HCl adsorbed on amorphous SiO2 with 4.1 Si-CH3 per nm², coverage 0.69 per nm², intact by r2SCAN+rVV10 (remark: one small patch, and a learned potential made the glass) → closest H···O hydrogen-bonding contact, adsorbate Cl-H as donor 1.95 Å, largest Δr(Cl–H) upon adsorption 0.020 Å
0.25 ML O(fcc)/Ir(111)-(2×2), N atom (in H4NSi3; bonded to 3 Si, and to Ir of the surface) of reacted trisilylamine (split into H4NSi3 (on Ir and O) and 5 × H (on Ir)), coverage 0.98 per nm² by RPBE ΔSCF on r2SCAN+rVV10 geometries (remark: its lab check passed, but had no case like this; other products may be lower) → N 1s core-electron binding energy (CEBE) from EF on a scale anchored to one measured line 397.42 eV
Ni ad-cluster of 4 atoms on a freestanding MoS2 sheet one layer thick, lacking one in 16 of its top S atoms, lowest form found, unreacted with the surface by r2SCAN+rVV10 (remark: this method missed its lab check; each separated part has a vacancy of its own) → binding energy per atom relative to isolated adatoms (positive = bound) -0.50 eV, energy to remove one atom from the cluster as an isolated adatom -0.87 eV, ΔE of fission into supported clusters of size 2 and 2 0.14 eV
fully passivated Si(100)-2×1 with one OH on each dimer atom along one side of the row and one H on each along the other, gain peak (mostly the N-C stretch of CH3 bonded to N; the lower in wavenumber of 2 such) in the infrared difference spectrum (after less before, reacting groups only, field normal to the surface, 20 cm-1 line width) of the step O-H* + Hf(NEtMe)4 → O-Hf(NEtMe)3* + HNEtMe, 1.2 nm² cell by r2SCAN+rVV10 (remark: not checked against measurements; this method's intensities are noisy on Si and Ge, and weak ones by twofold or more; the product may have lower forms) → increase in infrared intensity per cell (equivalent single line of the same height) 23 km/mol
In on Se's site in free-standing monolayer 2H-MoSe2 by r2SCAN+rVV10 → charge state with the lowest formation energy at midgap EF 0.00 e
amorphous InGaZnO4 of low density (4.75 g/cm³), Ga atom (bonded to 4 O at 1.80 to 1.90 Å), defect-free, quenched sample 6 by LAK on r2SCAN geometries (remark: such values missed their lab check; a learned potential made the glass) → C_Q(⁷¹Ga) -18.2 MHz
cubic AlP, Ge dopant on a P site, charge -1, no free-carrier scattering, 1e20 defects/cm³ by PBEsol (partly with r2SCAN force constants) + T-matrix and Boltzmann transport (remark: the same calculation in r2SCAN missed its lab check on dopants that give free carriers; the defect's scattering is probably a little low) → κph at T = 200 K 71.0 W/m·K, κph at T = 400 K 36.4 W/m·K, κph at T = 600 K 24.7 W/m·K
gaseous CFI2⁺, singlet, cation of: fluorodiiodomethyl radical by ωB97X-D3(BJ) → zero-point vibrational energy (ZPVE) 0.221 eV
amorphous Al2O3 with 7.2 F per nm², surface Al atom (bonded to 3 O and F, and to Cl of the adsorbate; 3.0 Å below the adsorbate-free surface's top heavy atom) beside intact adsorbed TiCl4, coverage 0.90 per nm² by r2SCAN on r2SCAN+rVV10 geometries (remark: one small patch, and a learned potential made the glass; the surface is metastable, as it has a lower form; partly dissociated, with a bond stretched by over 18%; a bond of the surface opens) → ground-state Bader charge of Al 2.49 e, atoms-in-molecules (AIM) charge on Al with the core vacancy present and its charge counted 2.90 e
the gas-phase dissociative ionization e⁻ + AlHEt → AlEt + H⁺ + 2 e⁻ by r2SCAN-D4//ωB97X-D3(BJ) (remark: not checked against measurements) → thermochemical threshold at 0 K 15.85 eV
aqueous cleavage of the Si-O bond of SiF3-OSO2OH (a cluster model of SiO2 in sulfuric acid) by HF2⁻, 3 further explicit waters, etchant at 1 mol/L, associative path by r2SCAN-D4/SMD//B3LYP-D4 (remark: this method missed its lab check) → ΔG(separated reactants → reactant complex) at 25 °C -73.4 kJ/mol, ΔG of the first intermediate (adduct) vs. separated reactants at 25 °C -118.1 kJ/mol, G_rel(TS2) at 25 °C (Si–O bond making, isolated reactants = 0) -99.1 kJ/mol, free energy of intermediate 2 (an adduct) with respect to the isolated reactants at 25 °C -115.6 kJ/mol, relative Gibbs energy of transition state 3 (Si-O cleavage and 2 H transfers, separated reactants = 0, 25 °C) -102.1 kJ/mol, relative free energy of the product complex (PC) at 25 °C, with the sum of the isolated reactants set to zero -147.6 kJ/mol
Rh(C2H4)2(acac) adsorbed on Rh(111) precovered with 23.5 B per nm², 1.57 nm² cell, acac: acetylacetonate by rev-vdW-DF2 (remark: this method missed its lab check on clean surfaces; an adsorbed state may be short-lived; the layer has a lower arrangement that the search missed; the search may have missed a lower arrangement of the layer) → energy of adsorption (negative = exothermic) -2.04 eV
SrIn in Fdd2, r2SCAN structure, axes c < a < b by LAK (remark: its Fermi surface is small, so slight doping could change this greatly) → areal ballistic conductance for transport normal to the (001) plane 0.0356 ×10¹⁵ S/m², areal ballistic conductance for transport normal to the (100) plane 0.0598 ×10¹⁵ S/m², areal ballistic conductance for transport normal to the (010) plane 0.0435 ×10¹⁵ S/m², areal ballistic conductance for transport normal to the (110) plane 0.0582 ×10¹⁵ S/m², areal ballistic conductance for transport normal to the (101) plane 0.0487 ×10¹⁵ S/m², areal ballistic conductance for transport normal to the (011) plane 0.0369 ×10¹⁵ S/m²
Ge (Fd-3m) doped with 0.781 at.% substitutional Sn (3.4×10²⁰ cm⁻³), periodic array of neutral dopants, at the undoped r2SCAN lattice, no spin-orbit coupling, conduction band edge taken at L by TASK on r2SCAN geometries (remark: not checked against measurements) → Γ-valley energy relative to the conduction band minimum in the undoped host -0.077 eV, change with doping in the energy of the zone-centre valley relative to the conduction band edge 0.007 eV, position of the conduction band's Δ minimum (k = 0.81 ΓX) with respect to Ec before doping 0.439 eV, change in E_valley − Ec on doping for the conduction valley at k = 0.81 ΓX -0.008 eV
loss of one I atom from adsorbed SiBr2I to the surface, forming SiBr2* and I*, on Si-terminated Mo3Si(110) by r2SCAN+rVV10//rev-vdW-DF2 (remark: the same calculation in rev-vdW-DF2 missed its lab check) → Ea from the adsorbed reactant 0.12 eV
zinc-blende GaP in F-43m, F dopant on a P site, charge +2, F relaxed off the site, no free-carrier scattering by HSE06 (partly with r2SCAN force constants) + T-matrix and Boltzmann transport (remark: the same calculation in r2SCAN missed its lab check on dopants that give free carriers; the defect's scattering is probably a little low) → κL at 300 K with 1 × 10¹⁷ defects/cm³ 113 W/m·K, lattice thermal conductivity at 300 K for a defect concentration of 1 × 10¹⁸ cm⁻³ 103 W/m·K, phonon thermal conductivity at 300 K and a defect density of 1 × 10¹⁹ cm⁻³ 68.1 W/m·K, lattice thermal conductivity (LTC) with 1 × 10^20 defects/cm^3 at T = 300 K 30.7 W/m·K, lattice part of the thermal conductivity at 300 K with 1 × 10²¹ defects per cm³ 11.5 W/m·K
Si0.5Ge0.5(100)-(2×1), with one Cl on each dimer atom by HSE06//r2SCAN+rVV10 (remark: one random arrangement of the alloy; a thin slab's edges, which may be those of its other face) → E_VBM vs. vacuum level -6.55 eV, energy of the bottom of the conduction band, with the vacuum level as zero -4.89 eV
amorphous HfO2 with 6.7 OH per nm², reaction O-H* + Hf(OtBu)4 → O-Hf(OtBu)3* + tBuOH (Hf(OtBu)4 = tetrakis(tert-butoxo)hafnium) at a full inhibitor layer of trimethoxy(propyl)silane (bound by Si(nPr)(OMe)3 + H* → SiC5H13O2* + CH4O; 2.5 per nm²), less one molecule per cell,, 1.19 nm² cell, gas at 10 Pa by transition-state theory on optB88-vdW//r2SCAN+rVV10 (remark: not checked against measurements; crowded by its periodic images; from a constrained structure, not a true saddle; one patch of a glass that a learned potential made; the top may be a constrained point on the way into the layer; with estimated vibrations) → log10(r_net / s⁻¹) per site at 150 °C, competing reactions neglected -3.6, log10(r_net / s⁻¹) per site at 250 °C, competing reactions neglected -3.8, log10(r_net / s⁻¹) per site at 350 °C, competing reactions neglected -4.5
CaCdPb in P-62m, r2SCAN structure by LAK + Boltzmann transport with a constant mean free path (remark: the same calculation in r2SCAN missed its lab check; a component's sign depends on the scattering that is assumed) → ordinary Hall coefficient R0 at 295 K in a weak field parallel to a (negative for electron-like carriers) -26.7 ×10⁻¹⁰ m³/C, low-field ordinary Hall coeff. (295 K, B ∥ c, n-type negative) -23.6 ×10⁻¹⁰ m³/C, low-field ordinary Hall constant at 295 K, averaged over field directions (positive if hole-like) -25.7 ×10⁻¹⁰ m³/C
inward transport of atomic hydrogen at the silicon-terminated (112) facet of MoSi2 in its tetragonal form, the most weakly bound atom of an adsorbed layer of 9.7 H atoms/nm² (8 per cell), with the others left on the surface, from its most stable site on the surface to that up to 2.15 Å deep, no tunneling by BEEF-vdW + harmonic transition-state theory on rescaled rev-vdW-DF2 geometries and vibrations (remark: not checked against measurements) → log₁₀[k(200 °C)/s⁻¹] -3.2, log₁₀[k(300 °C)/s⁻¹] -0.4, log₁₀[k(400 °C)/s⁻¹] 1.6
Si replacing a host Hf atom at the head-to-tail 90° domain wall lying in the (011) plane of orthorhombic HfO2 (Pca2_1, No. 29), a twin that exchanges b and c, by the operation (a,c,b), charge 0, defect at (0, 0, 0) of the non-polar parent's cell, one defect per 74 Å² of wall, wall moving with oxygen staying in its cation tetrahedron by r2SCAN on r2SCAN+rVV10 geometries (remark: not checked against measurements) → domain-wall motion barrier without the defect, for the same wall area 0.064 eV
NiSi(010) (clean surface, Pnma indexing, b = shortest axis), surface Ni atom (bonded to 4 Si, and to In of the adsorbate; level with the adsorbate-free surface's top heavy atom) beside reacted InCl3 (split into In (on Ni) and 3 × Cl (on Si)), coverage 0.89 per nm² by r2SCAN+rVV10 (remark: the thin slab distorts; the surface is metastable, as it has a lower form; other products may be lower) → shortest Ni–Si bond length 2.21 Å, largest bonded Ni–Si distance 2.36 Å, substrate–adsorbate bond distance d(Ni–In) 2.56 Å
a free-standing (01-11) film of 6 cation layers cut from hexagonal (P-3m1) La2O3, indexed on a 3.9 × 3.9 × 6.1 Å cell, 2×1 cell, with 3 H2O taken up on each face per 55 Å² cell by one-shot HSE06 on r2SCAN+rVV10 orbitals and geometries (remark: not checked against measurements; sensitive to the arrangement of H; the k-mesh can miss a band edge) → E_vac − E_VBM averaged over both surfaces 6.19 eV, electron affinity averaged over both surfaces 0.75 eV, calculated VBM–CBM gap (counting any surface states) 5.4 eV
gaseous Sr(dmp)2, dmp: 3-dimethylaminopropyl by PBE0-D3(BJ) → μ 5.37 D, highest occupied molecular orbital eigenvalue, ε_HOMO -4.12 eV, calculated energy difference between the LUMO and the HOMO 3.23 eV, E_ZPE 864.3 kJ/mol, entropy at 298 K and standard pressure 577 J/(mol K), harmonic vibrational frequency of the most intense IR band 2956 cm^-1
wurtzite GaN containing 8.33 at.% indium relative to total cations, (0001) film at +3% biaxial strain, one quasi-random Ga44In4N48 cell by DFT-PBEsol (remark: the same calculation in r2SCAN+rVV10 missed its lab check) → electronic dielectric constant in the basal plane 6.43, high-frequency dielectric constant parallel to the c axis 6.41
wurtzite AlN with Gd on 8.33% of the cation sites, (0001) film at 0% biaxial strain, one quasi-random Al44Gd4N48 cell by DFT (LDA) (remark: the same calculation in r2SCAN+rVV10 missed its lab check) → electronic dielectric constant in the basal plane 4.84, high-frequency dielectric constant parallel to the c axis 5.02
reaction NbI5(g) + 17/3 SiH4(g) → NbSi2(s) + 2/3 SiHI3(g) + 3 SiH3I(g) + 13/2 H2(g) by rev-vdW-DF2 (remark: this method missed its lab check, putting depositions too far uphill) → reaction energy (electronic) -2.05 eV, Gibbs free energy change at 200 °C for gaseous reactants and products each at 1 bar -4.10 eV, Gibbs free energy change at 300 °C for gaseous reactants and products each at 1 bar -4.49 eV, Gibbs free energy change at 400 °C for gaseous reactants and products each at 1 bar -4.89 eV
gaseous CoCp(C2H4), name: (cyclopentadienyl)(ethylene)cobalt by PBE0-D3(BJ)//ωB97X-D3(BJ) (remark: not checked against measurements) → ionization energy without geometry relaxation 7.28 eV, adiabatic IE 6.73 eV, vertical electron affinity (VEA) 0.04 eV, adiabatic electron affinity 0.46 eV, vertical photodetachment energy of the anion 0.53 eV
bare C54-TiSi2(001), P atom (in PH2; bonded to 2 H, and to Si and Ti of the surface) of reacted PH3 (split into PH2 (on Si and Ti) and H (on Si and Ti)), coverage 0.64 per nm² by r2SCAN+rVV10 (remark: the thin slab distorts; the surface is metastable, as it has a lower form; other products may be lower) → d(P–H) 1.42 Å, P–Si(surf) bond length 2.29 Å, P–Ti(surf) bond length 2.55 Å, height along the surface normal, measured from the adsorbate-free slab's topmost heavy atom 1.9 Å
adlayer of EtCp on Al/Ni-terminated NiAl(110), 1.64 nm² cell by rev-vdW-DF2 (remark: not checked against measurements; lies above a mixture of thinner and denser layers in rev-vdW-DF2) → average formation energy per adsorbate at a coverage of 3.0 nm⁻², relative to gas-phase CH4 and H2 6.73 eV
gas-phase dissociation Mo(MeCp)(CO)(NO) → Mo(MeCp)(CO) + NO by PBE0-D3(BJ)//ωB97X-D3(BJ) (remark: not checked against measurements; a ground state's spin is unsure) → bond dissociation energy at 0 K 3.35 eV
am-Ga2O3, Ga atom (bonded to 4 O; 3.52 Å from the defect) at an O vacancy holding one H (charge +1; as H on metal; the missing O was bonded to 3 Ga; nearest metals Ga at 1.7 Å, Ga at 1.9 Å, Ga at 2.5 Å, Ga at 3.1 Å and Ga at 3.5 Å) by HSE06 on r2SCAN geometries (remark: such values missed their lab check; a learned potential made the glass) → C_Q(⁷¹Ga) 36.1 MHz